According to r2SCAN, Cs3N2Br9 in Imm2, #44 has a formation energy of -0.9 eV/atom.
According to r2SCAN, La6Al2CN in Fm-3m has a bulk modulus of 64 GPa.
According to PBE, (H3O)LuF4 in Cc, #9 has a formation energy of -2.5 eV/atom.
According to r²SCAN+rVV10, Na2GdAcTe4 in Cccm has a volume of 34 Å³/atom.
According to r2SCAN, Pr2Lu3Au4 in P63/mcm, #193 has a formation energy of -0.7 eV/atom.
According to r2SCAN, vanadium(IV) carbide in P63/mmc, #194 has a magnetic moment of 0.0 μB/atom.
According to r²SCANh, iron thiogermanate in I-42m, #121 has a calculated band gap of 1.8 eV. Experiment gives Fe2GeS4 (Pnma) a band gap of 1.36 eV (direct).
According to PBEsol+DMFT at 600 K, paramagnetic, manganese(II) orthogermanate in Fd-3m, #227 (double counting: following, kelvin: 600) has a gap of the paramagnet by DMFT of 3.0 eV, a paramagnet's largest lasting local moment along one axis by DMFT of 4.8 μB and a largest instantaneous local moment along one axis by DMFT of 4.85 μB.
According to HSE06+D3, Lu2Po3 in R-3m, #166 has a calculated least direct gap of 1.84 eV, a density of 9.77 g/cm³ and an energy above competing phases of 53 meV/atom.
According to r2SCAN, cubic indium mononitride has a magnetic moment of 0.0 μB/atom.
According to r2SCAN, YCo3OsB4 in Pc, #7 has a shear modulus of 119 GPa and a Young's modulus of 305 GPa.
According to PBE, Bi2Te3 in C2/m has a formation energy of -0.2 eV/atom. In experiments on Bi2Te3 (R-3m), the formation enthalpy is -77.4 kJ/mol (298 K).